First-principles data

monoclinic NaSbO3·H2O (C2/m) / r²SCAN+rVV10 / B0: 68 GPa